DFT results

[r2SCAN meta-GGA] Sc2Ge2O7 (No. 12), in the unit cell of Sc2Si2O7 (remark: doubtful): average electron effective mass = 0.55 m_e
[HSE06+D3(BJ)] C7H10O5 (No. 4), under 6 GPa pressure: average electron effective mass = 3.75 m_e
[rev-vdW-DF2] indium bismuth selenide (In5BiSe9) (No. 8): average electron effective mass = 0.33 m_e
[DFT (PBEsol)] ordered Zn1.5Cd0.5GaNO2 (No. 1), +1.5% strain applied along the [100] axis: average electron effective mass = 0.12 m_e
[r2SCAN meta-GGA] Ni2In-type BaF2, under 12 GPa pressure: average electron effective mass = 0.55 m_e
[DFT (PBEsol)] Li2InAlSSe3 (P1): average electron effective mass = 0.27 m_e
[r2SCAN meta-GGA] α′-Ga2S3 (No. 9), sheared by +1.12% between the [001] and [010] axes: average electron effective mass = 0.28 m_e
[optB88-vdW] lead oxide (Pb3O4) (No. 55), +1% (001) biaxial strain, out-of-plane dimension fixed: average electron effective mass = 0.52 m_e
[r2SCAN meta-GGA] K2PbHfSe4 (P2/m) (remark: doubtful): average electron effective mass = 0.59 m_e
[HSEsol] Be3Mg3SeTe5 (No. 156): average electron effective mass = 0.43 m_e
[DFT-LDA] potassium oxide (K2O) (No. 166) (remark: doubtful: it relaxed to a cell whose proportions differ from the given one's by over 8%): average electron effective mass = 0.45 m_e
[r2SCAN meta-GGA] ordered Ba3Mo0.5W0.5O6 (No. 148): average electron effective mass = 1.62 m_e
[mBJ] Ba3HfTiMnO9 (No. 156) (remark: doubtful): average electron effective mass = 1.14 m_e
[r2SCAN meta-GGA] lanthanum molybdenum oxide (La6MoO12) (No. 148) (remark: doubtful): average electron effective mass = 5.52 m_e
[DFT (PBEsol)] calcium lithium phosphide (CaLiP) (No. 194): average electron effective mass = 0.49 m_e
[HSE06 hybrid DFT] ordered TlCuS0.5Te0.5 (No. 38): average electron effective mass = 0.25 m_e
[r2SCAN meta-GGA] cesium scandium selenide (CsScSe2) (No. 15) (remark: doubtful: two programs disagree under PBEsol): average electron effective mass = 1.53 m_e
[r2SCAN meta-GGA] sodium gold telluride (Na3AuTe2) (No. 214): average electron effective mass = 0.27 m_e
[DFT-LDA] C10H6Se2 (No. 2), under 0.5 GPa pressure: average electron effective mass = 1.39 m_e
[DFT-LDA] magnesium cadmium iodide (Mg2CdI6) (No. 12), under 8 GPa pressure: average electron effective mass = 0.36 m_e
[r2SCAN+D3(BJ)] ZnAs2Te (No. 160), ε_biax = +1% in the (0001) plane (remark: doubtful): average electron effective mass = 0.23 m_e
[r2SCAN+D3(BJ)] Se2S (No. 1): average electron effective mass = 0.40 m_e
[v2-sregTM] strontium lead antimonide (Sr2PbSb2) (No. 36) (remark: doubtful): average electron effective mass = 0.42 m_e
[HSE06 hybrid DFT] HP3-SiS2, under 1.5 GPa pressure: average electron effective mass = 0.47 m_e
[WC] CsAlS2 (R-3m): average electron effective mass = 0.42 m_e
[GLLB-SC] BiSF (No. 186), in the unit cell of BiSeF: average electron effective mass = 0.56 m_e
[WC] strontium gold oxide (SrAuO2) (No. 12), -0.5% strain applied along the [010] axis: average electron effective mass = 0.45 m_e
[r2SCAN+rVV10] C3H20N4S10 (Fmm2): average electron effective mass = 0.99 m_e
[TPSS] strontium magnesium oxide (Sr4MgO5) (No. 139): average electron effective mass = 0.45 m_e
[rVV10] C30H20 (No. 2), under 1 GPa pressure (remark: doubtful): average electron effective mass = 2.75 m_e
[r2SCAN meta-GGA] beryllium lead sulfide (BePb3S4) (No. 121): average electron effective mass = 0.88 m_e
[HSE06+D3] CS2 (No. 136): average electron effective mass = 1.54 m_e